DFT results

dissociative electron attachment to gas-phase HfOBr yielding HfBr⁻ + O | r²SCAN-D4//ωB97X-D3(BJ) (remark: not checked against measurements) | thermochemical threshold energy at 0 K: 7.15 eV
gas-phase dissociative electron attachment e⁻ + P(OEt) → P⁻ + OEt | CCSD(T)//ωB97X-D3(BJ) (remark: not checked against measurements; a structure keeps a stray imaginary mode) | thermochemical threshold energy at 0 K: 2.53 eV
gas-phase dissociative electron attachment e⁻ + MeCpH → C5H5⁻ (SMILES [C]1=CC=CC1) + CH3, parent molecule: 1-methylcyclopentadiene | ωB97M-V//ωB97X-D3(BJ) (remark: not checked against measurements) | thermochemical threshold energy at 0 K: 3.37 eV
gas-phase dissociative electron attachment e⁻ + MoCl3(OMe) → MoCl3⁻ + OCH3 | PBE0-D3(BJ)//ωB97X-D3(BJ) (remark: not checked against measurements) | thermochemical threshold energy at 0 K: 0.76 eV
the gas-phase dissociative ionization e⁻ + SnMe2Br2 → SnMeBr2 + CH3⁺ + 2 e⁻ | PBE0-D3(BJ)//ωB97X-D3(BJ) (remark: not checked against measurements) | thermochemical threshold energy at 0 K: 12.74 eV
gas-phase ion-pair formation e⁻ + PH(NMe2) → P(NMe2)⁺ + H⁻ + e⁻ | B2GP-PLYP-D3(BJ)//ωB97X-D3(BJ) (remark: not checked against measurements) | thermochemical threshold energy at 0 K: 9.37 eV
the gas-phase dissociative ionization e⁻ + CrO2F2 → CrOF2⁺ + O + 2 e⁻ | ωB97M-V//ωB97X-D3(BJ) (remark: not checked against measurements; unsure, as CCSD(T) disagrees; the double hybrid and the other functionals disagree) | thermochemical threshold energy at 0 K: 14.79 eV
gas-phase ion-pair formation e⁻ + SnH(NMe2) → SnH⁺ + NMe2⁻ + e⁻ | B2GP-PLYP-D3(BJ)//ωB97X-D3(BJ) (remark: not checked against measurements) | thermochemical threshold energy at 0 K: 9.59 eV
F⁻ + CrF3⁺ ion-pair channel of gas-phase CrF4 under electron impact | r²SCAN-D4//ωB97X-D3(BJ) (remark: not checked against measurements) | thermochemical threshold energy at 0 K: 11.91 eV
F⁻ + TaF4(AsH3)⁺ ion-pair channel of gas-phase TaF5(AsH3) under electron impact | r²SCAN-D4//ωB97X-D3(BJ) (remark: not checked against measurements) | thermochemical threshold energy at 0 K: 9.52 eV
gas-phase dissociative ionization e⁻ + Ir(OMe)2 → Ir(OMe)⁺ + OCH3 + 2 e⁻ | ωB97M-V//ωB97X-D3(BJ) (remark: not checked against measurements; unsure, as CCSD(T) disagrees; a ground state's spin is unsure) | thermochemical threshold energy at 0 K: 11.71 eV
the gas-phase dissociative ionization e⁻ + SiH2(NH2)2 → SiH2(NH2) + NH2⁺ + 2 e⁻ | CCSD(T)//ωB97X-D3(BJ) (remark: not checked against measurements) | thermochemical threshold energy at 0 K: 15.69 eV